First-principles data

At the B3LYP-D4/C-PCM level, the third intermediate in the aqueous cleavage of the Si-N bond of SiCl(OH)2-NHSiH3 (a cluster model of nitride with leftover Cl) by HO2⁻ (keeping its O-O bond) (3 further explicit waters, etchant at 1 mol/L, associative path; at this point: adduct) shows a distance between the central Si and the leaving N of 1.949 Å.

According to B3LYP-D4/C-PCM, the intermediate of the OH⁻ anion breaking the Si-N linkage in the SiN_x cluster model SiF3-N(SiH3)2 in aqueous solution (no further explicit waters, etchant at 1 mol/L, associative path; at this point: adduct) has a distance between the central Si and the leaving N of 1.751 Å, a Si–O bond distance (new bond) of 1.673 Å and an angle θ between the newly formed bond and the bond to the leaving group (LG) of 124 degrees.

According to B3LYP-D4/C-PCM, the first intermediate in the aqueous cleavage of the Si-N bond of SiCl(OH)2-NHSiH3 (a cluster model of nitride with leftover Cl) by H2PO4⁻ (3 further explicit waters, etchant at 1 mol/L, associative path; at this point: adduct) has a distance between the central Si and the leaving N of 1.716 Å.

At the B3LYP-D4/C-PCM level, the first intermediate in the aqueous cleavage of the Si-N bond of Si(NH2)F2-N(SiH3)2 (a cluster model of silicon nitride) by HF2⁻ with NH4⁺ (3 further explicit waters, etchant at 1 mol/L, its parts already together, associative path; at this point: adduct) shows a distance between the central Si and the leaving N of 1.750 Å.

According to B3LYP-D4/C-PCM, the first saddle point for aqueous HF/H3PO4 cleavage of the Si-N bond of Si(OH)2F-NHSiH3, a cluster model of SiN_x, with HF as the etchant (3 further explicit waters, etchant at 1 mol/L, its parts already together, associative path; at this point: Si-O forms) has a distance between the central Si and the leaving N of 1.835 Å, an imag. freq. (abs. value) of 73 cm^-1, a Si-O distance (forming bond) of 2.416 Å and an angle between the incoming and leaving groups at the reaction center of 72 degrees.

According to B3LYP-D4/C-PCM, the first transition state in the aqueous cleavage of the Si-N bond of Si(CH3)3-NHSiH3 (a cluster model of SiCN) by F⁻ with NH4⁺ (3 further explicit waters, etchant at 1 mol/L, its parts already together, associative path; at this point: Si-F forms) has a distance between the central Si and the leaving N of 1.927 Å, an imag. freq. (abs. value) of 86 cm^-1, a Si-F distance (forming bond) of 2.467 Å and an angle between the incoming and leaving groups at the reaction center of 178 degrees.

According to B3LYP-D4/C-PCM, the first activated complex in the rupture of the Si–N bond of Si(NH2)2(OH)–NHSiH3 (a cluster mimicking silicon nitride) by HF2⁻ in aqueous medium (no further explicit waters, etchant at 1 mol/L, associative path; at this point: Si-F forms) has a distance between the central Si and the leaving N of 1.731 Å, an imag. freq. (abs. value) of 176 cm^-1, a Si-F distance (forming bond) of 2.377 Å and an angle between the incoming and leaving groups at the reaction center of 174 degrees.

At the B3LYP-D4/C-PCM level, the first intermediate in the aqueous cleavage of the Si-N bond of SiF2-NH in the ring SiF2NH(SiH2NH) (a cluster model of silicon nitride) by F⁻ (3 further explicit waters, etchant at 1 mol/L, associative path; at this point: adduct) shows a distance between the central Si and the leaving N of 1.859 Å.

At the B3LYP-D4/C-PCM level, the second intermediate in the H3PO4-assisted hydrolysis of the Si–N bond of Si(NHSiH3)(NH2)2-NH2 (silicon nitride cluster model) in aqueous solution (3 further explicit waters, etchant at 1 mol/L, associative path; at this point: adduct) shows a distance between the central Si and the leaving N of 1.747 Å and an angle θ between the newly formed bond and the bond to the leaving group (LG) of 120 degrees.

According to B3LYP-D4/C-PCM, the third transition state in the aqueous cleavage of the Si-N bond of Si(NH2)2(OH)-NH2 (a cluster model of silicon nitride) by HO2⁻ (keeping its O-O bond) (3 further explicit waters, etchant at 1 mol/L, associative path; at this point: H transfer) has a distance between the central Si and the leaving N of 2.052 Å and an imag. freq. (abs. value) of 948 cm^-1.

According to B3LYP-D4/C-PCM, the initial intermediate of Si-N bond cleavage by H₂O in the silicon nitride cluster SiF3-N(SiH3)2 in water (no further explicit waters, etchant at 1 mol/L, associative path; at this point: adduct) has a distance between the central Si and the leaving N of 1.701 Å, a Si–O bond distance (new bond) of 2.121 Å and an angle θ between the newly formed bond and the bond to the leaving group (LG) of 86 degrees.

At the B3LYP-D4/C-PCM level, the third transition state in the aqueous cleavage of the Si-N bond of Si(NH2)2(OH)-N(SiH3)2 (a cluster model of silicon nitride) by H3PO4 with H3O⁺ (3 further explicit waters, etchant at 1 mol/L, its parts already together, associative path; at this point: Si-O forms and H transfer) shows a distance between the central Si and the leaving N of 1.803 Å, an imag. freq. (abs. value) of 645 cm^-1, a Si-O distance (forming bond) of 1.936 Å and an angle between the incoming and leaving groups at the reaction center of 176 degrees.

At the B3LYP-D4/C-PCM level, the second transition state of the Si-N bond-breaking wet-etch reaction between aqueous H3PO4 and SiF3-NHSi(NH2)3 (SiN_x cluster model) (3 further explicit waters, etchant at 1 mol/L, associative path; at this point: 2 H transfers) shows a distance between the central Si and the leaving N of 1.809 Å and an imag. freq. (abs. value) of 964 cm^-1.

According to ωB97X-D3(BJ), the transition state of the gas-phase ligand exchange SiH(N(CH3)2)3 + BH3 → SiH2(N(CH3)2)2 + BH2N(CH3)2 (singlet path) has a Si···N separation in the bond undergoing cleavage of 2.51 Å, a Mayer bond index of the breaking Si···N bond of 0.19, a B···H separation in the bond undergoing cleavage of 1.41 Å, a Mayer bond index of the breaking B···H bond of 0.38, a Si-H distance (forming bond) of 1.56 Å and a Mayer's bond order for the nascent silicon-hydrogen bond of 0.56.

At the B3LYP-D4/C-PCM level, the first intermediate in the aqueous cleavage of the Si-N bond of SiH(OH)2-NHSiH3 (a cluster model of silicon nitride) by HO2⁻ (keeping its O-O bond) (3 further explicit waters, etchant at 1 mol/L, associative path; at this point: adduct) shows a distance between the central Si and the leaving N of 1.762 Å.

According to B3LYP-D4/C-PCM, the second transition state in the aqueous cleavage of the Si-N bond of Si(NH2)(OH)2-NH2 (a cluster model of silicon nitride) by HO2⁻ (keeping its O-O bond) (3 further explicit waters, etchant at 1 mol/L, associative path; at this point: 2 H transfers) has a distance between the central Si and the leaving N of 1.882 Å and an imag. freq. (abs. value) of 968 cm^-1.

At the B3LYP-D4/C-PCM level, the first intermediate of Si-N bond cleavage by H3PO4 in the silicon nitride cluster model SiF3-NHSiH3 in water (no further explicit waters, etchant at 1 mol/L, associative path; at this point: adduct) shows a distance between the central Si and the leaving N of 1.701 Å, a Si–O bond distance (new bond) of 1.917 Å and an angle θ between the newly formed bond and the bond to the leaving group (LG) of 87 degrees.

At the B3LYP-D4/C-PCM level, the first transition state in the aqueous cleavage of the Si-N bond of Si(NHSiH3)F2-NHSiH3 (a cluster model of silicon nitride) by H3PO4 with H3O⁺ (3 further explicit waters, etchant at 1 mol/L, its parts already together, associative path; at this point: Si-O forms) shows a distance between the central Si and the leaving N of 1.666 Å, an imag. freq. (abs. value) of 35 cm^-1, a Si-O distance (forming bond) of 2.684 Å and an angle between the incoming and leaving groups at the reaction center of 75 degrees.

At the B3LYP-D4/C-PCM level, the fourth transition state in the aqueous cleavage of the Si-N bond of Si(OSi(OH)3)(OH)2-NHSiH3 (a cluster model of nitride with silica on it) by F⁻ with NH4⁺ (3 further explicit waters, etchant at 1 mol/L, its parts already together, associative path; at this point: Si-N breaks) shows a distance between the central Si and the leaving N of 2.322 Å and an imag. freq. (abs. value) of 143 cm^-1.

At the B3LYP-D4/C-PCM level, the fourth transition state in the aqueous cleavage of the Si-N bond of Si(NH2)F2-N(SiH3)2 (a cluster model of silicon nitride) by HF2⁻ with NH4⁺ (3 further explicit waters, etchant at 1 mol/L, its parts already together, associative path; at this point: H transfer) shows a distance between the central Si and the leaving N of 1.896 Å and an imag. freq. (abs. value) of 1094 cm^-1.

According to B3LYP-D4/C-PCM, the second intermediate minimum on the reaction profile for Si–N scission by HF2⁻ in the water-solvated silicon nitride model cluster Si(NHSiH3)(OH)2-NHSiH3 (3 further explicit waters, etchant at 1 mol/L, associative path; at this point: adduct) has a distance between the central Si and the leaving N of 1.740 Å, a Si–F bond distance (new bond) of 1.710 Å and an angle θ between the newly formed bond and the bond to the leaving group (LG) of 91 degrees.

At the B3LYP-D4/C-PCM level, the first intermediate in the aqueous cleavage of the Si-N bond of SiF3-NHBH2 (a cluster model of SiBN) by acid hydrolysis with H3O⁺ (3 further explicit waters, etchant at 1 mol/L, associative path; at this point: adduct) shows a distance between the central Si and the leaving N of 1.735 Å, a Si–O bond distance (new bond) of 1.864 Å and an angle θ between the newly formed bond and the bond to the leaving group (LG) of 94 degrees.

At the B3LYP-D4/C-PCM level, the second transition state in the aqueous cleavage of the Si-N bond of Si(NH2)2-NH in the ring Si(NH2)2NH(SiH2NH)3 (a cluster model of silicon nitride) by F⁻ (3 further explicit waters, etchant at 1 mol/L, associative path; at this point: H transfer) shows a distance between the central Si and the leaving N of 1.761 Å and an imag. freq. (abs. value) of 1100 cm^-1.

According to B3LYP-D4/C-PCM, the fourth transition state in the aqueous cleavage of the Si-N bond of Si(OH)3-NH2 (a cluster model of silicon nitride) by OH⁻ (2 further explicit waters, etchant at 1 mol/L, associative path; at this point: Si-N breaks) has a distance between the central Si and the leaving N of 2.470 Å and an imag. freq. (abs. value) of 155 cm^-1.

According to B3LYP-D4/C-PCM, the fourth transition state in the aqueous cleavage of the Si-N bond of SiF3-NHSi(NH2)3 (a cluster model of silicon nitride) by acid hydrolysis with H3O⁺ (3 further explicit waters, etchant at 1 mol/L, associative path; at this point: Si-N breaks) has a distance between the central Si and the leaving N of 2.317 Å and an imag. freq. (abs. value) of 138 cm^-1.

According to B3LYP-D4/C-PCM, the second intermediate in the aqueous cleavage of the Si-N bond of Si(SiH3)2(NH2)-NHSiH3 (a cluster model of silicon-rich nitride) by HF with H3O⁺ (3 further explicit waters, etchant at 1 mol/L, its parts already together, associative path; at this point: adduct) has a distance between the central Si and the leaving N of 2.090 Å, a Si–F bond distance (new bond) of 1.736 Å and an angle θ between the newly formed bond and the bond to the leaving group (LG) of 174 degrees.

At the B3LYP-D4/C-PCM level, the first intermediate on the reaction path for Si–N cleavage by OH⁻(aq) in SiCN modeled as the SiF3-NHSi(CH3)3 cluster (3 further explicit waters, etchant at 1 mol/L, associative path; at this point: adduct) shows a distance between the central Si and the leaving N of 1.729 Å, a Si–O bond distance (new bond) of 1.687 Å and an angle θ between the newly formed bond and the bond to the leaving group (LG) of 124 degrees.

At the B3LYP-D4/C-PCM level, the third intermediate (INT3) in the NH3-assisted aqueous hydrolysis of the Si-N bond of Si(NH2)F2-NHSiH3, a silicon nitride cluster model (3 further explicit waters, etchant at 1 mol/L, associative path; at this point: adduct) shows a distance between the central Si and the leaving N of 1.822 Å.

At the B3LYP-D4/C-PCM level, the first intermediate in the aqueous cleavage of the Si-N bond of Si(OSiH3)2(NH2)-NHSiH3 (a cluster model of silicon oxynitride) by water (helped by NH3) (3 further explicit waters, etchant at 1 mol/L, associative path; at this point: adduct) shows a distance between the central Si and the leaving N of 1.742 Å.

At the B3LYP-D4/C-PCM level, the first saddle point for aqueous HF/H3PO4 cleavage of the Si-N bond of Si(NH2)(OH)2-NH2, a cluster model of SiN_x, with HF as the etchant (3 further explicit waters, etchant at 1 mol/L, its parts already together, associative path; at this point: Si-O forms) shows a distance between the central Si and the leaving N of 1.839 Å, an imag. freq. (abs. value) of 70 cm^-1, a Si-O distance (forming bond) of 2.654 Å and an angle between the incoming and leaving groups at the reaction center of 169 degrees.

At the ωB97X-D3(BJ) level, the transition state of the gas-phase ligand exchange Mo((CH3)3CN)2(N(CH3)2)2 + SiH2Cl2 → Mo((CH3)3CN)2(N(CH3)2)Cl + SiH2ClN(CH3)2 (on the singlet potential energy surface) shows a Si-N distance (forming bond) of 1.91 Å and a Mayer's bond order for the nascent silicon-nitrogen bond of 0.76.

At the B3LYP-D4/C-PCM level, the second intermediate in the aqueous cleavage of the Si-N bond of SiF2-NH in the ring SiF2NH(SiH2NH)3 (a cluster model of silicon nitride) by H3PO4 (3 further explicit waters, etchant at 1 mol/L, associative path; at this point: adduct) shows a distance between the central Si and the leaving N of 1.858 Å, a Si–O bond distance (new bond) of 1.767 Å and an angle θ between the newly formed bond and the bond to the leaving group (LG) of 90 degrees.